Computed values

According to DFT (r2SCAN), a neutral Sb vacancy (site 1 of 2) in Al6PAs3Sb2 (P3m1) (48-atom cell) (remark: doubtful) has a net spin moment of the cell of 1 μB.
At the r²SCAN+D3(BJ)-ATM level, Ga on the Zn site (4-fold site) in Zn2TiO4 (zinc orthotitanate) (P4322) (1-in-8 replacement) shows a net spin moment of the cell of 1 μB and a largest spin moment on one atom of 0.341 μB.
According to r²SCAN+D4, a neutral Hg vacancy (site 3 of 3) in Cd2Hg5Te7 (I-4m2) (28-atom cell) (remark: doubtful) has a net spin moment of the cell of 0.298 μB and a largest spin moment on one atom of 0.043 μB.
At the DFT (r2SCAN) level, As substituting for O (6-fold site) in Cs2CaCd2O4 (C2/m) (1 in 12) shows a net spin moment of the cell of 1 μB and a largest spin moment on one atom of 0.438 μB.
According to TM, B on the C site in PbCO2Cl (C2/m) (1-in-8 replacement) has a net spin moment of the cell of 1 μB and a largest spin moment on one atom of 0.159 μB.
At the rVV10 level, Pd on the Ge site in orthorhombic copper germanate (Pd doping level: 12.5%) (remark: not the ground state) shows a net spin moment of the cell of 4 μB and a largest spin moment on one atom of 0.608 μB.
According to r²SCAN+D3(BJ), Ge on the Bi site in Bi2S3O12 (C2/c) (1-in-4 replacement) has a net spin moment of the cell of 1 μB.
At the DFT (r2SCAN) level, a neutral Ga-site vacancy (site 7 of 8) in a sheet of Ga4Te2SeS (supercell of 32 atoms) (remark: doubtful) shows a net spin moment of the cell of 0.333 μB and a largest spin moment on one atom of 0.079 μB.
At the DFT (r2SCAN) level, a neutral Zn-site vacancy (site 3 of 3) in Zn5Mg2O7 (Imm2) (supercell of 28 atoms) shows a net spin moment of the cell of 2 μB and a largest spin moment on one atom of 0.368 μB.
At the DFT (LDA) level, Sb on the S site (site 5 of 5) in Mo2W2S5Se3 (Cm) (Sb doping level: 10%) (remark: doubtful: the moment doesn't fit the electron count, so bands are partly filled on this k-mesh) shows a net spin moment of the cell of 0.667 μB and a largest spin moment on one atom of 0.136 μB.
At the DFT (LDA) level, a neutral Al self-interstitial in Al2Ga3In2Sb7 (Imm2) (supercell of 28 atoms) (remark: doubtful) shows a net spin moment of the cell of 0.000 μB and a largest spin moment on one atom of 0.000 μB.
According to DFT (r2SCAN), Bi on the Mn site in MnCl2Br2 (P-1) (1-in-6 replacement) has a net spin moment of the cell of 14 μB and a largest spin moment on one atom of 3.068 μB.
At the DFT (r2SCAN) level, Cr on the Fe site in FePdCl4 (I-4) (1-in-4 replacement) (remark: doubtful) shows a net spin moment of the cell of 14.07 μB.
According to N12, Bi on the Ca site in CaSr3F8 (I4/mmm) (1-in-4 replacement) has a net spin moment of the cell of 1.001 μB and a largest spin moment on one atom of 0.439 μB.
At the DFT (PBEsol) level, a neutral Ba-site vacancy in Sr2BaS3 (P-3m1) (supercell of 24 atoms) (remark: doubtful: the moment doesn't fit the electron count, so bands are partly filled on this k-mesh) shows a net spin moment of the cell of 1.661 μB and a largest spin moment on one atom of 0.180 μB.
At the MS-B86bl level, Pt substituting for Mg (site 2 of 2) in Mg2SiO4 (P-3m1) (12.5% Pt) shows a net spin moment of the cell of 1.999 μB and a largest spin moment on one atom of 1.293 μB.
According to DFT (PBEsol), Au substituting for P in Mg2PN3 (Cmc21) (16.7% Au) has a net spin moment of the cell of 1.99 μB and a largest spin moment on one atom of 0.456 μB.
According to DFT (r2SCAN), a neutral F-site vacancy (site 1 of 3) in TiBaF5 (C2/c) (supercell of 42 atoms) has a net spin moment of the cell of 7 μB and a largest spin moment on one atom of 0.880 μB.
At the DFT (PBEsol) level, Ge on the As site in Al2Cs2As2O9 (P-1) (1-in-4 replacement) shows a net spin moment of the cell of 1 μB and a largest spin moment on one atom of 0.515 μB.
According to DFT (PBEsol), a neutral Rb-on-Ca antisite in Bi2MgCaRb2 (P-4m2) (supercell of 24 atoms) has a net spin moment of the cell of 1 μB and a largest spin moment on one atom of 0.130 μB.
At the PBEsol+U level, a neutral K-site vacancy in K2UO4 (potassium uranate) (I4/mmm) (supercell of 35 atoms) (remark: doubtful) shows a net spin moment of the cell of 0.935 μB.
At the DFT (r2SCAN) level, Br on the Se site in pyrite-type MgSe2 (Pa-3) (1-in-16 replacement) shows a net spin moment of the cell of 0.999 μB and a largest spin moment on one atom of 0.451 μB.
At the DFT (r2SCAN) level, N on the O site (site 1 of 3) in CdGa2O4 (cadmium gallate) (Ama2) (1-in-24 replacement) shows a net spin moment of the cell of 1 μB and a largest spin moment on one atom of 0.617 μB.
According to r²SCAN+rVV10, Zn on the Nb site in ferroelectric lithium niobate (R3c) (1-in-8 replacement) has a net spin moment of the cell of 3 μB and a largest spin moment on one atom of 0.707 μB.